Q: What does DD-RSH-CAM with spin-orbit coupling give for SSe4Zn5 (#156)?
A: The calculated lowest direct band-to-band transition energy minus band gap in DD-RSH-CAM is 0.00 eV.

Q: What does r2SCAN+rVV10 give for CaCdF4 (#141)?
A: The electron effective mass for density of states calculations is 0.53 m_0, the DOS effective mass md* for holes is 8.51 m_0, the closest approach in energy of the next band to the lowest conduction band in the vicinity of the CBM is 3.21 eV, the m*e along the lightest axis is 0.53 m_0, the effective electron mass mn* in the direction of largest mass is 0.54 m_0 and the absolute CBM offset between spin channels is 0.00 eV.

Task: estimate the r²SCAN result for ErGe2Ni2 (#139).
Answer: room-temperature resistivity 22.8 uOhm cm

Q: What does Boltzmann equation in r2SCAN give for Ca2CoCuN2 (#47) (remark: without scattering by spins)?
A: The κL anisotropy (max/min) at 300 K from the r²SCAN phonon BTE is 4.70, the 300 K lattice thermal conductivity (LTC) in the lowest-κ direction from r2SCAN Boltzmann transport calculations is 6.22 W/(m·K) and the average lattice thermal conductivity at 300 K from the Boltzmann transport equation with r2SCAN is 18.43 W/(m·K).